Calculated properties

r²SCAN gives the (010) surface of WTi3O8 in Immm (9.8 Å film) an average nearest-neighbor distance of 1.892 angstrom, a height difference between the highest and lowest nuclei in the film of 9.090 angstrom and a closest atom–atom distance of 1.797 angstrom. HSE06 predicts that the (010) surface of LaSeO3F in P21/m (7.4 Å film) has an average nearest-neighbor distance of 1.908 angstrom, a height difference between the highest and lowest nuclei in the film of 6.010 angstrom and a closest atom–atom distance of 1.680 angstrom. r²SCAN predicts that a (11-20)-oriented VWTaC₃ surface in P3m1 (slab thickness = 4.6 Å) has an average nearest-neighbor distance of 2.074 angstrom, a height difference between the highest and lowest nuclei in the film of 3.252 angstrom and a closest atom–atom distance of 1.979 angstrom. r²SCAN gives a (10-10)-oriented PdGaO₂ surface in R-3m (slab thickness = 8.4 Å) an average nearest-neighbor distance of 1.939 angstrom, a height difference between the highest and lowest nuclei in the film of 7.681 angstrom and a closest atom–atom distance of 1.851 angstrom.